Computed values

3L WS2 (AbA/BcB/AbA), sites labeled bottom to top, uppercase for anions, carriers induced equally by top and bottom gates, Fermi-Dirac occupations at 300 K, frozen geometry, potential in the vacuum above minus that below, each extrapolated to midway between the highest and lowest atoms; r2SCAN+rVV10 (remark: this method missed its lab check); electrostatic potential step at n_e = 3×10¹³ cm⁻²: 0.0 mV
antipolar orthorhombic (Pbca) HfO2 with Sr on 6.25% of the cation sites and compensating vacancies on 3.12% of the O sites, with the dopants filling adjacent cation planes in turn, normal to the polar phase's b axis, stress-free, Hf30Sr2O62 cell; r2SCAN+rVV10 (remark: not checked against measurements); pseudocubic lattice parameter, shortest axis: 5.004 Å; intermediate edge length of the pseudocubic cell: 5.105 Å; longest pseudocubic lattice parameter: 5.255 Å
aqueous cleavage of the Si-O bond of Si(OSi(OH)3)F2-OSi(OH)3 (a cluster model of SiO2) by HF, with 3 extra explicit water molecules and 1 M etchant, via an associative route; r2SCAN-D4/SMD//B3LYP-D4 (remark: this method missed its lab check); G(reactant complex) − G(separated reactants) at 25 °C: 1.4 kJ mol⁻¹; Gibbs free energy of the first transition state (Si-F bond formation and H transfer) relative to the separated reactants at 25 °C: 28.2 kJ mol⁻¹; ΔG for forming the first intermediate, an adduct, from the separate reactants at 25 °C: 4.5 kJ mol⁻¹; Gibbs free energy of the second intermediate (adduct) relative to the separated reactants at 25 °C: 17.5 kJ mol⁻¹; Gibbs free energy of TS3 (Si-O bond cleavage) relative to the separated reactants at 25 °C: 25.1 kJ mol⁻¹; G_rel of the product complex (25 °C, reference: infinitely separated reactants): 14.4 kJ mol⁻¹
isolated neutral Si–Cr diatomic system, unrestricted formalism, lowest electronic state obtained; scalar-relativistic r2SCAN; ⟨S²⟩ at 1.6 Å: 6.24; ⟨S²⟩ at 1.8 Å: 6.60; ⟨S²⟩ at 2 Å: 7.04
HfZrO4 [Pc], interstitial N, polar orthorhombic phase, Hf and Zr in alternate (001) planes, charge +3, C1 symmetry, local vibrational mode: the 2nd highest of 2; HSE06 at r2SCAN's lattice (remark: its lab check passed, but had no case like this; may lie within the host's longitudinal optical band); harmonic vibrational wavenumber: 911 cm^-1
gaseous MgH(NHMe), name: hydrido(methylamido)magnesium; ωB97X-D3(BJ); Hirshfeld atomic charge of Mg: 0.61 e; Hirshfeld partial charge on the terminal hydrogen bound to the central magnesium: -0.25 e; Hirshfeld charge on the methylamido ligand: -0.36 e
the fourth transition state in the aqueous oxidation of the Ge-Sn bond of GeF3-SnH3 (a cluster model of GeSn) by H2O2, 3 further explicit waters, etchant at 1 mol/L, multistep oxidation; at this point: Sn-O forms and Sn-O breaks; B3LYP-D4/C-PCM; Ge–Sn(leaving group) distance: 6.126 Å; magnitude of the imaginary vibrational frequency: 42 cm^-1
clean TiN(100), reaction Ru(tmm)(CO)3 → Ru(tmm)(CO)2* + CO* (Ru(tmm)(CO)3 = tricarbonyl(trimethylenemethane)ruthenium) at a full inhibitor layer of butanal (bound by butanal → C4H7O* + ½ H2; 5.6 per nm²), 1.78 nm² supercell; optB88-vdW//r2SCAN+rVV10 (remark: not checked against measurements; the inhibitors move aside, over an unknown barrier); reaction energy with the products still adsorbed, referenced to the separated reactants: 0.70 eV
the gas-phase dissociation Mo(iPrCp)H → Mo(iPrCp) + H; ωB97M-V//ωB97X-D3(BJ) (remark: not checked against measurements; a ground state's spin is unsure); bond dissociation energy at 0 K: 3.20 eV
zinc-blende AlP [F-43m], Cu on Al's site, charge -2, no free-carrier scattering, 1e20 defects/cm³; r2SCAN + T-matrix and Boltzmann transport (remark: this method missed its lab check on dopants that give free carriers; the defect's scattering is probably a little low); lattice thermal conductivity (T = 300 K, boundary mean free path Λ_b = 20 nm): 10.3 W/m-K; lattice thermal conductivity (T = 300 K, boundary mean free path Λ_b = 100 nm): 20.1 W/m-K; lattice thermal conductivity (T = 300 K, boundary mean free path Λ_b = 1000 nm): 33.7 W/m-K
isolated neutral K–Br diatomic system, lowest electronic state found, classical scattering, repulsive part of the potential, vs. center-of-mass energy; scalar-relativistic PBE0 (remark: not checked against measurements); momentum-transport cross section for collisions at 100 eV: 4.23 Å²; momentum-transport cross section for collisions at 300 eV: 2.44 Å²; momentum-transport cross section for collisions at 1000 eV: 1.17 Å²; momentum-transport cross section for collisions at 3000 eV: 0.565 Å²
amorphous SiO2 with 4.1 Si-CH3 per nm², etch step (*O)3Si(CH3) + HF(g) + H2O(g) → (*O)2SiF(CH3) + *OH + H2O(g) (HF breaking the Si-O back bond, with H2O as the proton's relay), at the Si that starts bonded to O at 1.61, O at 1.64, O at 1.66 and C at 1.84 Å, whose 1.66 Å bond breaks, 1.45 nm² cell; r2SCAN+rVV10 (remark: this method missed its lab check on barriers; may include the release of crowding strain; one patch of a glass that a learned potential made; one site of one small amorphous model); E_a (from the adsorbed state): 0.99 eV; transition-state energy minus the sum of the isolated reactant energies: -0.15 eV; reverse barrier from the adsorbed products: 2.19 eV
In-Zn-O in the amorphous phase (In:Zn at. ratio 1:1), Zn atom (bonded to 4 O; 2.66 Å from the defect) at interstitial H (charge -1; as a hydroxyl; nearest metals Zn at 2.7 Å, In at 2.7 Å, In at 2.8 Å, Zn at 2.8 Å and In at 3.0 Å); DFT-r2SCAN (remark: such values missed their lab check; a learned potential made the glass; it may ionize in a larger cell; metals trap two of the electrons, and in HSE06 such forms are almost never as stable as charge +1; includes a lasting rearrangement of the glass; the sign means little, as η is near 1); ⁶⁷Zn quadrupolar coupling constant C_Q: 26.1 MHz; EFG asymmetry parameter η: 0.91
the reaction CCCCHO* → CCCCO* + H* on Ru(10-11); harmonic transition-state theory on RPBE//rev-vdW-DF2; log10(k_1/s⁻¹), forward step, T = 200 °C: 7.4; log10(k_1/s⁻¹), forward step, T = 300 °C: 8.4; log10(k_1/s⁻¹), forward step, T = 400 °C: 9.2; base-10 logarithm of the per-site reverse rate constant in s⁻¹ at 300 °C and unit coverages: 7.2
MoO2Cl2 on H-terminated Si0.5Ge0.5(100)-(2×1), with one H per dimer atom, coverage 0.82 per nm², reacted: split into MoOHCl2 (with H from the surface, on Ge) and O (on Si), 1 Mo-O bond opened; ωB97M-V//r2SCAN+rVV10 (remark: not checked against measurements; one random arrangement of the alloy; other products may be lower); ΔE_ads, reactive, from the gas phase (exothermic < 0): -1.57 eV
nickel monosilicide [Pnma, #62], free-standing (010) slab, 1.84 nm thick,, slab of 11 atomic layers, ordered O adlayer (3.5 atoms/nm²) on the top surface; PBEsol on rescaled r2SCAN geometries (remark: not checked against measurements); adsorption energy per O atom relative to ½ O2 (negative = bound, no ZPE): -3.62 eV